Simulation summary

PBEsol gives the [010]-oriented step edge on the (100) face of cubic aluminium (Fm-3m) (unreconstructed, one layer high, from the vicinal (401) surface with terraces 8.0 Å wide) (remark: rough, as it depends on the slab's thickness; such dipoles came out smaller than the few measured ones) a step dipole moment per period (positive if it lowers the work function) of 0.051 D.
LDA on rescaled PBEsol geometries gives the [3-31]-oriented step edge on the (110) face of moly disilicide (C11b structure, unreconstructed, one layer high, from the vicinal (3 2 -3) surface with terraces 5.6 Å wide) (remark: such dipoles came out smaller than the few measured ones) a step dipole moment per period (positive if it lowers the work function) of -0.048 D.